DFT results

- YAu2Zn in Fm-3m: r²SCAN mass per unit volume 11.68 g cm⁻³, formation energy with respect to competing phases 73 meV atom⁻¹, cohesive energy (E_coh) 3.76 eV per atom, D(EF) 0.47 per eV per atom
- Hg3RhSe2F5 in C2/m: r²SCAN+D4 mass per unit volume 8.39 g cm⁻³, formation energy with respect to competing phases 65 meV atom⁻¹